Compound & Symmetry & Method & Remark & Formation energy [eV/atom] \\
\hline
rhombohedral W$_2$NiAl$_3$ & R$\bar{3}$m, #166 & MS-B86bl & - & -0.25 \\
orthorhombic Nb$_5$Ir & Cmmm, #65 & r2SCAN+SOC & - & -0.31 \\
tetragonal AgCu$_2$PS$_4$ & I$\bar{4}$2m, #121 & optPBE-vdW & - & -0.33 \\
monoclinic TlCl$_2$Br & Cm, #8 & LDA & doubtful: it includes the strain energy of another functional's geometry & -0.85 \\
orthorhombic LiGeNO & Pmmn, #59 & HSE06 & doubtful: it includes the strain energy of another functional's geometry & -1.02 \\
trigonal Cs$_6$OTe$_2$ & P$\bar{3}$m1, #164 & r2SCAN+D3(BJ)-ATM & - & -1.27 \\
hexagonal Zr$_3$Rh$_2$PdAl$_3$ & P$\bar{6}$2m, #189 & HSE06 & - & -1.01 \\
tetragonal LiBaTlSb$_2$ & I$\bar{4}$m2, #119 & r²SCAN & - & -0.71 \\
ZrW2Si2 & P4/mbm & r2SCAN+SOC & - & -0.21 \\
orthorhombic KAlS$_2$ & Ama2, #40 & PBEsol & - & -1.27 \\
orthorhombic Sc$_2$SiO$_5$ & Cmc2$_1$, #36 & HSE06 & - & -3.36 \\
hexagonal BaSbSi & P$\bar{6}$m2, #187 & rev-vdW-DF2 & - & -0.38 \\